Simulation summary

## orthorhombic PtPdSi2 (100) surface (space group Pmn21), 7.1 Å film
GGA-PBEsol results
surface formation energy: 1.68 J m-2

## monoclinic Ga2Al2GeO8 (001) surface (space group C2/m), 7.6 Å film
DFT-LDA results
remark: doubtful: it includes the strain energy of another functional's geometry
surface formation energy: 1.87 J m-2

## orthorhombic TiGeSi (010) surface (space group Fdd2), 6.5 Å film
GGA-PBEsol results
surface formation energy: 1.97 J m-2

## wurtzite InAs (10-10) surface (space group P63mc), 11.2 Å film
r²SCAN results
surface formation energy: 0.50 J m-2
experimental value: InAs (F-43m): surface energy = 0.43 J/m² (single crystal, (110) face, indentation)

## tetragonal ordered Hf0.5Zr0.5O2 (100) surface (space group I-4m2), 4.0 Å film
MACE-MPA-0 (machine-learned potential) results
surface formation energy: 0.79 J m-2

## anti-ThCr2Si2-type Gd2BiO2 (101) surface, 3.7 Å film
GGA-PBEsol results
surface formation energy: 0.88 J m-2

## zinc-blende ZnS (space group F-43m), (110) surface, 13.3 Å film
GGA-PBE results
remark: doubtful: it includes the strain energy of another functional's geometry
surface formation energy: 0.41 J m-2

## orthorhombic Sc2AlN3 (001) surface (space group Immm), 9.2 Å film
vdW-DF2 results
surface formation energy: 2.52 J m-2

## orthorhombic Cs2Se (001) surface (space group Pnma), 16.0 Å film
DFT-LDA results
remark: doubtful: it includes the strain energy of another functional's geometry
surface formation energy: 0.25 J m-2

## CuPt-type GaAs0.5Sb0.5 (11-20) surface, 6.3 Å film
PET-OMat-S (machine-learned potential) results
surface formation energy: 0.47 J m-2

## rhombohedral CsGeCl3 (space group R3m), (11-20) surface, 3.9 Å film
GGA-PBEsol results
remark: doubtful: it includes the strain energy of another functional's geometry
surface formation energy: 0.11 J m-2

## hexagonal Ge (10-10) surface (space group P63/mmc), 10.3 Å film
SCAN results
remark: doubtful: it includes the strain energy of another functional's geometry
surface formation energy: 0.26 J m-2
experimental value: Ge (Fd-3m): surface energy = 1.06 J/m² ({111} implied)

## tetragonal LaNiSi (110) surface (space group I41md), 5.8 Å film
PET-OMat-S (machine-learned potential) results
surface formation energy: 1.06 J m-2

## NaInS2 (space group R-3m), (11-20) surface, 5.7 Å film
MACE-MPA-0 (machine-learned potential) results
surface formation energy: 0.54 J m-2

## GaAl2Sb3 (space group Imm2), (010) surface, 13.1 Å film
MACE-MPA-0 (machine-learned potential) results
surface formation energy: 0.53 J m-2

## MgCd2ZnS2O2 (space group Amm2), (110) surface, 7.0 Å film
GGA-PBE results
surface formation energy: 0.64 J m-2

## InSc2N3 (space group Immm), (010) surface, 9.1 Å film
PET-MAD-S 1.6+D3(BJ) (machine-learned potential) results
surface formation energy: 1.51 J m-2

## cubic Sc2PtZn (110) surface (space group Fm-3m), 9.3 Å film
GGA-PBEsol results
surface formation energy: 1.36 J m-2

## B2 TiZn (110) surface (space group Pm-3m), 11.0 Å film
GGA-PBE results
remark: doubtful: it includes the strain energy of another functional's geometry
surface formation energy: 2.16 J m-2

## tiemannite (HgSe), (110) slab, 13.0 Å film
r²SCAN results
surface formation energy: 0.17 J m-2

## tetragonal MnAu4 (110) surface (space group I4/m), 9.1 Å film
PET-OMat-S (machine-learned potential) results
surface formation energy: 1.00 J m-2

## orthorhombic Al2GaP2As (010) surface (space group Imm2), 11.7 Å film
GGA-PBEsol results
surface formation energy: 1.02 J m-2

## scheelite-type ZrSiO4 (001) surface, 10.5 Å film
rigid-ion Morse (force field) results
surface formation energy: 1.73 J m-2

## cubic TiC (001) surface, 6.5 Å film
MACE-MPA-0 (machine-learned potential) results
surface formation energy: 2.25 J m-2
experimental value: TiC (Fm-3m): mean surface energy = 1.19 J/m² (polycrystal)

## Li2RuSb2 (space group Cmcm), (010) surface, 14.0 Å film
GGA-PBEsol results
surface formation energy: 0.18 J m-2

## orthorhombic ordered NiGe0.5Si0.5 (010) surface (space group Pmc21), 17.2 Å film
GGA-PBE results
surface formation energy: 1.90 J m-2

## tetragonal Pb2SnTiO6 (100) surface (space group I4/m), 11.4 Å film
GGA-PBE results
surface formation energy: 0.78 J m-2

## orthorhombic perovskite LaGaO3 (001) surface, 8.3 Å film
GGA-PBEsol results
surface formation energy: 1.18 J m-2

## trigonal ordered AlAs0.5Sb0.5 (11-20) surface (space group P3m1), 8.4 Å film
GGA-PBEsol results
surface formation energy: 0.56 J m-2

## zinc-blende CdS (110) surface, 12.5 Å film
PW91 results
remark: doubtful: it includes the strain energy of another functional's geometry
surface formation energy: 0.36 J m-2

## tetragonal MgHf2N3I (110) surface (space group P4/mmm), 6.7 Å film
PET-OMat-S (machine-learned potential) results
surface formation energy: 0.59 J m-2

## PdIn (space group Pm-3m), (110) surface, 11.5 Å film
GGA-PBEsol results
surface formation energy: 0.96 J m-2